Computed values

## MgFe2 (space group Fd-3m), Pb substituting for Mg, 1 in 8
HSE06 results
remark: doubtful: it includes the strain energy of another functional's geometry
substitution energy E_sub: -0.71 eV

## CoPd2Ni (space group P-6m2), Fe substituting for Ni, 1 in 9
r²SCAN results
N(E) within ~0.4 eV of EF: 0.984 states/eV per atom
near-EF spin polarization: -71.75 %
net magnetic moment of the simulation cell (spin only): 34.12 μ_B
largest single-site spin moment (m_max): 3.421 μ_B